r2SCAN+rVV10 gives MoCl5 adsorbed on a full inhibitor layer of benzoic acid (bound by PhCOOH → C7H5O2* + ½ H2; 5.6 per nm²) on bare TiN(100) (1.78 nm² cell) (remark: the adsorbed precursor is ionized, so this holds only at about one per cell) a shortest distance from the molecule's Cl to an inhibitor's H of 2.60 Å, a precursor Mo height above the top non-hydrogen atom of the undisturbed layer of 3.3 Å and a net Bader charge of the adsorbed molecule of -0.84 e.

r2SCAN+rVV10 gives HfCl4 adsorbed on a full inhibitor layer of aniline (bound by aniline → C6H6N* + H*; 2.7 per nm²) on bare amorphous Al$_{2}$O$_{3}$ surface (1.11 nm² supercell) (remark: one patch of a glass that a learned potential made) a shortest distance from the molecule's Cl to an inhibitor's H of 2.27 Å, a shortest distance from the molecule's Hf to an inhibitor's N of 2.30 Å, a precursor Hf height above the top non-hydrogen atom of the undisturbed layer of -0.9 Å and a net Bader charge of the adsorbed molecule of -0.12 e.

r2SCAN+rVV10 gives TaCl5 adsorbed on a full inhibitor layer of aniline (bound by aniline → C6H6N* + ½ H2; 2.7 per nm²) on bare (110) face of tungsten (1.48 nm² supercell) a shortest distance from the molecule's Cl to an inhibitor's H of 2.25 Å, a shortest distance from the molecule's Ta to an inhibitor's C of 2.38 Å, a precursor Ta height above the top non-hydrogen atom of the undisturbed layer of -0.1 Å and a net Bader charge of the adsorbed molecule of -0.38 e.